Simulation summary

With r2SCAN, we obtain for Al_Hf–Al_Hf in monoclinic hafnia (space group P2_1/c) (net spin 1 μB at charge -1 and 0 μB at charge -2, in a metastable form at charge -1) (remark: one charge is never the lowest (negative U); the host also self-traps holes; from an extrapolated curve; such barriers missed their lab check, and real ones can be far lower) a classical activation energy for hole capture at charge -2, from the CC diagram of 0.03 eV and a ΔE_b for h⁺ capture (Marcus), initial charge state -2 of 0.07 eV.
Calculations on N_i–Ge_Ga in wurtzite gallium(III) nitride (space group P6_3mc) (net spin 1 μB at charge +1 and 0 μB at charge 0) with DD-r2SCAN (remark: from an extrapolated curve; such barriers missed their lab check, and real ones can be far lower) yield a classical activation energy for hole capture at charge 0, from the CC diagram of 0.41 eV.
With HSE06, we obtain for the C_i defect in 3C-silicon carbide (space group F-43m) (net spin 1 μB at charge +1 and 2 μB at charge 0) (remark: the spin is unsure; such barriers missed their lab check, and real ones can be far lower) a classical barrier to electron trapping by the defect in charge state +1, from configuration-coordinate curves of 0.00 eV, a Marcus-theory energy barrier to electron capture, initial charge +1 of 0.00 eV and a ΔE_b for h⁺ capture (Marcus), initial charge state 0 of 0.68 eV.
With DD-r2SCAN, we obtain for Pd on Ga's site in β-Ga2O3 (space group C2/m) (on the Ga site with 6 O neighbours at a mean 2.00 Å, net spin 1 μB at charge 0 and 2 μB at charge -1) (remark: the host also self-traps holes; from an extrapolated curve; such barriers missed their lab check, and real ones can be far lower) a classical activation energy for hole capture at charge -1, from the CC diagram of 1.05 eV.
With HSE06, we obtain for the Zn_Ti defect in anatase titania (space group I4_1/amd) (net spin 1 μB at charge -1 and 0 μB at charge -2) (remark: one charge is never the lowest (negative U); the host also self-traps holes; from an extrapolated curve; such barriers missed their lab check, and real ones can be far lower) a classical activation energy for hole capture at charge -2, from the CC diagram of 0.02 eV and a ΔE_b for h⁺ capture (Marcus), initial charge state -2 of 0.03 eV.
Calculations on Sn_Si–S_O in alpha-quartz silicon dioxide (space group P3_221) (net spin 1 μB at charge +3 and 0 μB at charge +2, in a metastable form at charge +2) with r2SCAN (remark: it has rearranged away from the named sites; one charge is never the lowest (negative U); an unsure charge correction; such barriers missed their lab check, and real ones can be far lower) yield a classical activation energy for hole capture at charge +2, from the CC diagram of 0.07 eV and a ΔE_b for h⁺ capture (Marcus), initial charge state +2 of 0.07 eV.
With HSE06, we obtain for the As_i defect in zinc-blende gallium(III) arsenide (space group F-43m) (net spin 0 μB at charge +1 and 1 μB at charge 0, in a metastable form at charge +1) (remark: such barriers missed their lab check, and real ones can be far lower) a classical barrier to electron trapping by the defect in charge state +1, from configuration-coordinate curves of 1.35 eV, a Marcus-theory energy barrier to electron capture, initial charge +1 of 0.93 eV, a classical activation energy for hole capture at charge 0, from the CC diagram of 0.06 eV and a ΔE_b for h⁺ capture (Marcus), initial charge state 0 of 0.05 eV.
With HSE06, we obtain for Va_N–O_N in β-silicon nitride (space group P6_3/m) (on the N site with 3 Si neighbours at a mean 1.73 Å and the N site with 3 Si neighbours at a mean 1.74 Å, net spin 1 μB at charge +1 and 0 μB at charge 0) (remark: one charge is never the lowest (negative U); from an extrapolated curve; such barriers missed their lab check, and real ones can be far lower) a classical barrier to electron trapping by the defect in charge state +1, from configuration-coordinate curves of 2.07 eV.
Calculations on the Sb_Y defect in cubic yttria (space group Ia-3) (on the Y site with 6 O neighbours at a mean 2.28 Å, net spin 1 μB at charge -1 and 0 μB at charge -2) with r2SCAN (remark: one charge is never the lowest (negative U); such barriers missed their lab check, and real ones can be far lower) yield a classical barrier to electron trapping by the defect in charge state -1, from configuration-coordinate curves of 0.00 eV and a Marcus-theory energy barrier to electron capture, initial charge -1 of 0.00 eV.
With r2SCAN, we obtain for the Si_Hf defect in ordered Hf0.5Zr0.5O2 (space group Pc) (net spin 1 μB at charge -1 and 0 μB at charge -2) (remark: a lower electronic state was found; the host also self-traps holes; such barriers missed their lab check, and real ones can be far lower) a classical activation energy for hole capture at charge -2, from the CC diagram of 1.84 eV.
Calculations on Pt on Al's site in alpha-Al2O3 (space group R-3c) (net spin 1 μB at charge -2 and 0 μB at charge -3) with HISS (remark: one charge is never the lowest (negative U); such barriers missed their lab check, and real ones can be far lower) yield a classical barrier to electron trapping by the defect in charge state -2, from configuration-coordinate curves of 0.11 eV and a Marcus-theory energy barrier to electron capture, initial charge -2 of 0.08 eV.
Calculations on the Se_O defect in B4 zinc(II) oxide (net spin 1 μB at charge +1 and 0 μB at charge 0) with HISS (remark: such barriers missed their lab check, and real ones can be far lower) yield a classical barrier to electron trapping by the defect in charge state +1, from configuration-coordinate curves of 1.16 eV, a Marcus-theory energy barrier to electron capture, initial charge +1 of 1.49 eV and a ΔE_b for h⁺ capture (Marcus), initial charge state 0 of 0.00 eV.
With r2SCAN, we obtain for the Pd_Zr defect in monoclinic zirconium dioxide (space group P2_1/c) (net spin 1 μB at charge +1 and 0 μB at charge 0) (remark: the same atoms are lower as another defect; the host also self-traps holes; from an extrapolated curve; such barriers missed their lab check, and real ones can be far lower) a classical activation energy for hole capture at charge 0, from the CC diagram of 0.18 eV and a ΔE_b for h⁺ capture (Marcus), initial charge state 0 of 0.18 eV.
Calculations on Va_N–B_Al in wurtzite aluminum nitride (net spin 1 μB at charge -2 and 0 μB at charge -3, in a metastable form at charge -2) with r2SCAN (remark: it has rearranged away from the named sites; one charge is never the lowest (negative U); the same atoms are lower as another defect; such barriers missed their lab check, and real ones can be far lower) yield a classical barrier to electron trapping by the defect in charge state -2, from configuration-coordinate curves of 0.07 eV and a Marcus-theory energy barrier to electron capture, initial charge -2 of 0.06 eV.